Computed values

amorphous SiO2 with 4.1 OH per nm², reaction O-H* + MoCl5 → O-MoCl4* + HCl at a full inhibitor layer of tris(dimethylamino)(methyl)silane (bound by SiMe(NMe2)3 + H* → SiC5H15N2* + C2H7N; 1.4 per nm²), less one molecule per cell,, 1.45 nm² cell
functional: optB88-vdW//r²SCAN+rVV10
remark: not checked against measurements; one patch of a glass that a learned potential made; the slab has a lower form
E<sub>TS</sub> − E(separated reactants): -0.73 eV
E<sub>TS</sub> − E<sub>IS</sub>, with the adsorbed state as initial state (IS): 0.73 eV
ΔE<sub>TS</sub>, inhibited minus uninhibited surface, each at its best site: -0.11 eV
reaction energy from the separated reactants to the adsorbed products: -0.93 eV
ΔE<sub>rxn</sub> (separated reactants → separated products): -0.53 eV